Simulation summary

Formula  Case  Method  Remark  Adsorption energy (negative if bound) [eV]
Zr(NEtMe)4 adsorbed on Si(111), with one H on each top Si atom  coverage 0.65 per nm², intact  HSE06-D3//r²SCAN+rVV10  not checked against measurements  -0.85